DFT results

## In-substituted Si3Ge (P-4m2, 6.25% of Ge atoms replaced, dopant density 7.5×10²⁰ cm⁻³), ordered alloy, periodic array of neutral dopants, at the undoped r2SCAN lattice, no spin-orbit coupling
r²SCAN results
remark: not checked against measurements
depth of EF below the valence-band edge for rigid undoped-host bands with the same hole count: 0.285 eV
D(EF) for rigid bands of the pure host at matched hole density: 4.4e+21 per eV per cm³

## the reaction 56/9 Al3Sc(s) + Sc(Me-amd)Cp2(g) → 14/3 Al4C3(s) + 47/9 ScH2(s) + 2 ScN(s) + 77/18 H2(g), Me-amd: N,N'-dimethylacetamidinate
rev-vdW-DF2 results
remark: this method missed its lab check, putting depositions too far uphill
ΔEel for the reaction: -10.57 eV
Gibbs free energy of reaction at 200 °C and 1 bar partial pressure of each gas: -13.02 eV
Gibbs free energy of reaction at 300 °C and 1 bar partial pressure of each gas: -13.06 eV
Gibbs free energy of reaction at 400 °C and 1 bar partial pressure of each gas: -13.13 eV

## Si–O bond cleavage in Si(OH)F2-OSiH3 (SiO2 cluster model) by HF2⁻ and NH4⁺ in aqueous solution, 3 further explicit waters, etchant at 1 mol/L, its parts already together, associative path
PBE0-D3(BJ)/SMD//B3LYP-D4 results
remark: this method missed its lab check; in ωB97M-V/SMD it lies below a neighboring minimum, so is no barrier from that side
TS3 Gibbs energy vs. free reactants (2 H transfers, 25 °C): 14.2 kJ mol⁻¹
ΔG‡ of TS4 (H transfer) measured from the separated reactants at 25 °C: 13.0 kJ mol⁻¹

## OH-terminated amorphous HfO2 (6.7 OH nm⁻²), inhibitor layer of methoxytrimethylsilane (bound by SiMe3(OMe) + H* → SiC3H9* + CH4O), 1.19 nm² cell
rev-vdW-DF2//r²SCAN+rVV10 results
remark: r2SCAN+rVV10 missed its lab check on layers' densities and losses; one patch of a glass that a learned potential made
saturation packing density, limited by available sites or by a loss of over 0.5 eV in energy gain relative to the first molecule: 2.5 molecules per nm²

## YPtAl intermetallic (Pnma), r2SCAN structure, axes b < a < c
PBEsol + Boltzmann transport with a constant mean free path results
remark: the same calculation in r2SCAN missed its lab check; the mean Hall coefficient's sign depends on the scattering that is assumed
low-field ordinary Hall constant at 295 K for a field applied along the a direction (positive if hole-like): 0.257 ×10⁻¹⁰ m³/C
ordinary low-field Hall coefficient RH for B ∥ b at 295 K (negative for electrons): -2.75 ×10⁻¹⁰ m³/C
ordinary Hall coefficient R0 in the low-field limit (T = 295 K, H ∥ c, negative for electrons): 1.53 ×10⁻¹⁰ m³/C
ordinary RH at 295 K (low-field limit, directional average, negative if electron-like): -0.321 ×10⁻¹⁰ m³/C

## Rh(111) with 4.0 Br/nm² on the terrace, etch step *RhBr + *Br → RhBr2(g) (the Rh is an adatom, and takes Br from the terrace), 0.99 nm² cell
r²SCAN+rVV10 results
remark: r2SCAN+rVV10's magnetism here may be an artefact
transition-state Bader charge of the reacting Br atom: -0.33 e

## platinum gallium phosphide Pt5GaP (P4/mmm), r2SCAN structure
HSE06 + Boltzmann transport with a constant relaxation time results
remark: the same calculation in r2SCAN missed its lab check on Hall coefficients for a constant mean free path; the lattice has imaginary phonons at 295 K in one or more functionals; a component's sign depends on the scattering that is assumed
low-field ordinary Hall constant at 295 K for a field applied along the a direction (positive if hole-like): 7.90 ×10⁻¹⁰ m³/C
ordinary Hall coefficient R0 in the low-field limit (T = 295 K, H ∥ c, negative for electrons): 8.95 ×10⁻¹⁰ m³/C
ordinary RH at 295 K (low-field limit, directional average, negative if electron-like): 8.25 ×10⁻¹⁰ m³/C

## a 6-atom Ni cluster on monolayer WS2, unreacted with the surface
PBEsol results
remark: the same calculation in r2SCAN+rVV10 missed its lab check
energy of the heaped or upright form less the flat-lying form: 1.32 eV

## a 6-atom Au cluster on monolayer 1T-HfS2, unreacted with the surface
r²SCAN+rVV10 results
remark: this method missed its lab check; the flat form isn't level
energy of the heaped or upright form less the flat-lying form: -0.07 eV

## gaseous MoCl, name: molybdenum monochloride
PBE0-D3(BJ)//ωB97X-D3(BJ) results
remark: not checked against measurements
vertical IP: 8.19 eV
adiabatic ionization potential: 8.14 eV
electron affinity (vertical): 0.97 eV

## Na replacing Ba at the 180° (100) DW in tetragonal-phase BaTiO3, with a and b clamped to SrTiO3, charge -1, defect at (0, 0, 0) of the non-polar parent's cell, one defect per 65 Å² of wall, wall moving held flat
PBEsol on r²SCAN+rVV10 geometries results
remark: not checked against measurements; the defect partly reverses its neighbours; uncorrected for its images' field, which can attract the wall
ΔE‡ of the domain-wall step through the defect, easier direction: 0.338 eV
activation energy for the domain wall to step through the defect (harder direction): 0.377 eV
overall activation energy for the domain wall to cross the defect, easier direction: 0.379 eV
overall activation energy for the domain wall to cross the defect, harder direction: 0.379 eV

## interstitial H in amorphous In-Ga-Zn oxide (In:Ga:Zn = 1:1:2), charge -1, as a hydroxyl whose O is bonded to Zn at 1.91 Å, Zn at 2.05 Å, with the next O 2.62 Å from H
r²SCAN results
remark: a learned potential made the glass; this method's wavenumbers just missed their lab check
ω(O-H), harmonic stretch: 3741 cm-1
d(O–H): 0.966 angstrom
Bader charge on H: 0.58 e

## Cl substituting for Al at the (211) twin boundary in θ-CuAl2, one solute atom per 0.74 nm²
PBEsol results
remark: not checked against measurements
Rice-Wang change in work of separation per solute atom, solute left in its as-cleaved position (negative if embrittling): -1.52 eV

## bare TiO2 anatase (101), ligand transfer O* + SO2Cl2 → O-SO2Cl* + Cl*, which hands Cl to a top Ti atom (originally bonded to 5 O), 1.55 nm² cell
rev-vdW-DF2//r²SCAN+rVV10 results
remark: not checked against measurements
intrinsic activation energy (relative to the adsorbed reactant): 1.10 eV
energy of the transition state relative to the isolated reactants: 0.58 eV
reverse reaction barrier: 1.82 eV
overall barrier (largest rise from any state to a later one): 1.10 eV

## AlAs (aluminum arsenide), Ge substituting for Al (GeAl)
DD-RSH-CAM results
remark: a lower state may be missing; a charge may not be stable; this method missed its lab check
(-1/0) charge transition level above the VBM: 2.21 eV
(-1/0) charge transition level below the CBM: 0.03 eV

## the reactant complex of the gas-phase reaction CoCp(CO) + C6H5OH → CoH(OC6H5)Cp(CO), triplet; second reactant: a molecular model of a phenolic hydroxyl; surface modeled: an oxidised carbon mask, or a resist
ωB97M-V//ωB97X-D3(BJ) results
remark: not checked against measurements
relative enthalpy ΔH at 298 K (isolated reactants taken as zero): -30.5 kJ mol⁻¹